HSE06+BSE gives Cl2 F1 Lu1 in C2/c, #15 (remark: doubtful) an EB of the lowest-lying direct exciton of 0.740 eV and a refractive index at 589 nm including excitonic effects of 1.995.
PET-OMat-S (machine-learned potential) gives Au1 Ca2 Pd1 in Fm3̄m, #225 (+0.5% biaxial strain in the (110) plane) (remark: without LO-TO splitting) a highest optical phonon frequency at Γ of 202 cm-1.